{"formula": "Sr-Pt-Al compound SrPt2Al", "sg": "R-3m", "xc": "r2SCAN+SOC", "density of states within about 0.2 eV of the Fermi level [states/eV per atom]": 0.387, "mean Fermi velocity [10⁵ m/s]": 6.089}
{"formula": "beta-Sn", "case": "under biaxial strain of +1% in the (110) plane", "xc": "DFT-PBEsol", "density of states within about 0.2 eV of the Fermi level [states/eV per atom]": 0.476, "mean Fermi velocity [10⁵ m/s]": 12.59, "Drude plasma energy (mean over directions) [eV]": 8.993, "resistivity times mean free path, ρλ (mean over directions) [10⁻¹⁶ Ω m²]": 8.469, "energy relative to the unstrained cell [meV/atom]": 1.655, "mean in-plane stress, positive in tension [GPa]": 0.984}
{"formula": "La-Pd-Zn-Al compound LaPdZn2Al", "sg": "Imm2", "xc": "DFT-HSE06", "density of states within about 0.2 eV of the Fermi level [states/eV per atom]": 0.593}
{"formula": "MnP-type NiGe", "xc": "WC", "density of states within about 0.2 eV of the Fermi level [states/eV per atom]": 0.328}
{"formula": "TiNbSi2 (titanium niobium silicide)", "sg": "Immm", "case": "in the TiVSi2 lattice", "xc": "DFT-r2SCAN", "density of states within about 0.2 eV of the Fermi level [states/eV per atom]": 0.470, "mean Fermi velocity [10⁵ m/s]": 5.737, "Drude plasma energy (mean over directions) [eV]": 6.112, "resistivity times mean free path, ρλ (mean over directions) [10⁻¹⁶ Ω m²]": 9.393}
{"formula": "GaAlNAs", "sg": "P3m1", "case": "at 3 GPa", "xc": "DFT-PBEsol", "density of states within about 0.2 eV of the Fermi level [states/eV per atom]": 0.146, "Drude plasma energy (mean over directions) [eV]": 2.700, "Drude plasma energy (in the basal plane) [eV]": 2.946, "Drude plasma energy (along c) [eV]": 2.124, "resistivity times mean free path, ρλ (mean over directions) [10⁻¹⁶ Ω m²]": 39.67, "resistivity times mean free path, ρλ (in the basal plane) [10⁻¹⁶ Ω m²]": 32.02}
{"formula": "Ir-Pt-Ga compound Ir3PtGa4", "sg": "P4/mmm", "xc": "DFT (LDA)", "density of states within about 0.2 eV of the Fermi level [states/eV per atom]": 0.247}
{"formula": "MgYPtGe2 (magnesium yttrium platinum germanide)", "sg": "I-4m2", "xc": "DFT-HSE06", "density of states within about 0.2 eV of the Fermi level [states/eV per atom]": 0.170, "shear modulus (Hill average) [GPa]": 57.60, "Young's modulus (Hill average) [GPa]": 146.3, "elastic constant C11 [GPa]": 168.6, "elastic constant C12 [GPa]": 67.13, "elastic constant C13 [GPa]": 73.18}
{"formula": "Mg-Cu-Au compound Mg2CuAu4", "sg": "I4/mmm", "xc": "HSEsol", "remark": "doubtful", "density of states within about 0.2 eV of the Fermi level [states/eV per atom]": 0.267}
{"formula": "SnGe2Pb5", "sg": "R3m", "xc": "optB88-vdW", "density of states within about 0.2 eV of the Fermi level [states/eV per atom]": 0.254}
{"formula": "SrPtGe3", "sg": "I4mm", "case": "+3.6% uniaxial strain along [001], other dimensions held", "xc": "r2SCAN+SOC", "density of states within about 0.2 eV of the Fermi level [states/eV per atom]": 0.304, "energy relative to the unstrained cell [meV/atom]": 10.91, "uniaxial stress, positive in tension [GPa]": 4.610}
{"formula": "Zr-Ag-In compound ZrAg2In4", "sg": "P4/mmm", "xc": "DFT-r2SCAN", "density of states within about 0.2 eV of the Fermi level [states/eV per atom]": 0.297}